DFT results

Sr₂RuTlO₆ (C2/m), Ba dopant on a Sr site, 1 in 6 by r2SCAN (remark: not the ground state) => computed widest band gap in the vicinity of the Fermi level 0.347 eV, computed HOMO-LUMO gap 0.347 eV
palmierite-type Ba₃Nb₂O₈, As dopant on a Nb site, 1 in 4 by HSE06 => computed widest band gap in the vicinity of the Fermi level 6.281 eV, computed HOMO-LUMO gap 6.281 eV
LaTaN₂O (Pmc2₁), P dopant on a N site (6-fold site), 1 in 16 by HSE06 => computed widest band gap in the vicinity of the Fermi level 1.835 eV, computed HOMO-LUMO gap 1.835 eV; vs expt.: undoped LaTaN2O (phase not stated): optical gap 2.0 eV (powder, diffuse reflectance onset)
Cd₂ZnO₃ (Imm2) by r2SCAN+SOC => computed widest band gap in the vicinity of the Fermi level 0.208 eV, computed HOMO-LUMO gap 0.208 eV
Cs₂InF₅ (P4/mmm), neutral F-site vacancy (5-fold site), 32-atom cell by DD-r2SCANH => computed widest band gap in the vicinity of the Fermi level 5.267 eV, computed HOMO-LUMO gap 4.655 eV, net spin magnetic moment per cell 1 Bohr magnetons, highest spin moment of any atom 0.146 Bohr magnetons
Ga₂Al₅P₇ (R3m), As dopant on a P site (site 5 of 7), 1 in 21 by DD-r2SCANH => computed widest band gap in the vicinity of the Fermi level 2.416 eV, computed HOMO-LUMO gap 2.416 eV
Ti₃Sn₁₂S₁₅PSe₁₄ (P31m) by HSE06+D3(BJ) => computed widest band gap in the vicinity of the Fermi level 0.741 eV, computed HOMO-LUMO gap 0.000 eV
Zr₂TiGeO₈ (P2) by PBEsol => computed widest band gap in the vicinity of the Fermi level 2.998 eV, computed HOMO-LUMO gap 2.998 eV
GeSb2Te4 (R3m), Na substituting for Sb (site 2 of 2), 1 in 8 by SCAN => computed widest band gap in the vicinity of the Fermi level 0.271 eV, computed HOMO-LUMO gap 0.016 eV
BaSrBiSbO₆ (R3), neutral Li in an interstitial position, 30-atom cell by r2SCAN => computed widest band gap in the vicinity of the Fermi level 1.931 eV, computed HOMO-LUMO gap 0.000 eV
Bi₄As₂Se₃ (P3̄m1), Sn dopant on an As site, 1 in 8 by HSE06+D3(BJ) => computed widest band gap in the vicinity of the Fermi level 0.541 eV, computed HOMO-LUMO gap 0.000 eV
CsAuSe₂S (C2/c), neutral S-site vacancy, 30-atom cell by PBEsol => computed widest band gap in the vicinity of the Fermi level 1.042 eV, computed HOMO-LUMO gap 1.042 eV
NaAlPH (P63mc), neutral O interstitial, 72-atom cell by DD-r2SCANH => computed widest band gap in the vicinity of the Fermi level 3.866 eV, computed HOMO-LUMO gap 3.866 eV
Pb₄Sn₃S₆Se (Cm), Au dopant on a Pb site (site 1 of 4), 1 in 12 by r2SCAN+rVV10 => computed widest band gap in the vicinity of the Fermi level 0.306 eV, computed HOMO-LUMO gap 0.000 eV
Sc₄N₂Se₃ (C2/m), neutral interstitial Sc, 27-atom cell by HSE06 => computed widest band gap in the vicinity of the Fermi level 1.637 eV, computed HOMO-LUMO gap 0.000 eV
SrSnO₃ (R3̄c), Pb dopant on a Sn site, 1 in 8 by PBEsol => computed widest band gap in the vicinity of the Fermi level 1.601 eV, computed HOMO-LUMO gap 1.601 eV; vs expt.: undoped SrSnO3 (Pnma): band gap 4.16 eV
Mg₂CdZn₂Te₅ (P1), Hg dopant on a Zn site (site 1 of 2), 1 in 6 by HSE06 => computed widest band gap in the vicinity of the Fermi level 1.973 eV, computed HOMO-LUMO gap 1.973 eV
RbHS (R3m), Ra dopant on a Rb site, 1 in 12 by HSE06 => computed widest band gap in the vicinity of the Fermi level 4.122 eV, computed HOMO-LUMO gap 0.000 eV
Ga2SiS (I-42d) by HSE06 => computed widest band gap in the vicinity of the Fermi level 2.083 eV, computed HOMO-LUMO gap 2.083 eV
BaO8Cl2 (Fddd) by HSE06 => computed widest band gap in the vicinity of the Fermi level 8.049 eV, computed HOMO-LUMO gap 8.049 eV
HgZn5S4Se2 (P1) by HSE03 => computed widest band gap in the vicinity of the Fermi level 1.809 eV, computed HOMO-LUMO gap 1.809 eV
Ba₄BiI₅ (Immm) by HSE06 => computed widest band gap in the vicinity of the Fermi level 1.855 eV, computed HOMO-LUMO gap 1.855 eV
Sr₂ScRuO₆ (C2/m) by r2SCAN (remark: not the ground state) => computed widest band gap in the vicinity of the Fermi level 0.658 eV, computed HOMO-LUMO gap 0.658 eV
LiTl₂FeF₆ (Fm3̄m), neutral Tl-site vacancy, 40-atom cell by r2SCAN+rVV10 (remark: doubtful: the moment doesn't fit the electron count, so bands are partly filled on this k-mesh) => computed widest band gap in the vicinity of the Fermi level 2.096 eV, computed HOMO-LUMO gap 0.000 eV